Computed values

crystal, symmetry, case, functional, remark, γ_surf [J/m²]
δ-iron selenide(10-10) slab, -, 13.3 Å thick film, CHGNet 0.3.0 (machine-learned potential), -, 0.34
Cd3Hg2SeTe4, I-4m2, "(100) surface, 7.0 Å film", r²SCAN, doubtful: it includes the strain energy of another functional's geometry, 0.26